We ran r2SCAN+rVV10 on the (010) surface of Cd3O2S in Cc (11.3 Å film) (remark: doubtful: it includes the strain energy of another functional's geometry) and found that its surface energy is 0.77 J/m^2.

When the (100) surface of LaAu2GaSn in P4/nmm (4.5 Å film) is calculated with HSE (remark: doubtful: it includes the strain energy of another functional's geometry), the surface energy is 0.97 J/m^2.

When the NbPt₆Ni₂(100) surface in C2/m (slab thickness = 22.0 Å) is calculated with MACE-MPA-0 (machine-learned potential), the surface energy is 1.83 J/m^2.

When the BeHg₄Te₅(010) surface in Cm (slab thickness = 8.9 Å) is calculated with HSE, the surface energy is 0.12 J/m^2.